DFT results

| Crystal | Theory | Result |
|---|---|---|
| In0.5625Al0.4375P/In0.25Ga0.75As0.375P0.625 on GaAs(001) | HSE06 + spin-orbit coupling | conduction band lineup (In0.25Ga0.75As0.375P0.625 measured from In0.5625Al0.4375P) -0.114 eV; valence band lineup (In0.5625Al0.4375P measured from In0.25Ga0.75As0.375P0.625) -0.455 eV; calculated band gap of In0.5625Al0.4375P 2.203 eV; calculated band gap of In0.25Ga0.75As0.375P0.625 1.634 eV |
| In0.625Al0.1875Ga0.1875P/GaAs0.6875P0.3125 heterojunction on a (001) GaAs0.6875P0.3125 substrate | HSE06 + spin-orbit coupling | conduction band lineup (GaAs0.6875P0.3125 measured from In0.625Al0.1875Ga0.1875P) 0.034 eV; valence band lineup (In0.625Al0.1875Ga0.1875P measured from GaAs0.6875P0.3125) -0.368 eV; calculated band gap of In0.625Al0.1875Ga0.1875P 2.050 eV; calculated band gap of GaAs0.6875P0.3125 1.716 eV |
| In0.1875Ga0.8125As0.9375P0.0625/In0.125Al0.375Ga0.5As heterojunction on a (001) GaAs substrate | HSE06 + spin-orbit coupling | conduction band lineup (In0.125Al0.375Ga0.5As measured from In0.1875Ga0.8125As0.9375P0.0625) 0.393 eV; valence band lineup (In0.1875Ga0.8125As0.9375P0.0625 measured from In0.125Al0.375Ga0.5As) 0.178 eV; calculated band gap of In0.1875Ga0.8125As0.9375P0.0625 1.110 eV; calculated band gap of In0.125Al0.375Ga0.5As 1.681 eV |
| Si0.40625Ge0.59375/Si0.96875Sn0.03125 on Si0.75Ge0.25(001) | HSE06 + spin-orbit coupling | conduction band lineup (Si0.96875Sn0.03125 measured from Si0.40625Ge0.59375) -0.299 eV; valence band lineup (Si0.40625Ge0.59375 measured from Si0.96875Sn0.03125) 0.447 eV; calculated band gap of Si0.40625Ge0.59375 0.834 eV; calculated band gap of Si0.96875Sn0.03125 0.982 eV |